First-principles data

r²SCAN+rVV10 gives layered hexagonal (held flat) AlN with B on 4.17% of the cation sites and La on 4.17% of the cation sites (stress-free, one quasi-random Al44B2La2N48 cell) an average Bader charge of Al of 2.52 e, an average Bader charge of B of 2.21 e, an average Bader charge of La of 1.79 e and an average Bader charge of N of -2.48 e.
r²SCAN+rVV10 gives (Ca, Ti) co-doped layered hexagonal AlN with 8.33% Ca and 8.33% Ti on the cation sites, layers held flat (lattice-matched in plane to wurtzite (0001), biaxially strained by -1%, one SQS supercell (Al40Ca4Ti4N48)) an average Bader charge of Al of 2.52 e, an average Bader charge of Ca of 1.34 e, an average Bader charge of Ti of 2.05 e and an average Bader charge of N of -2.38 e.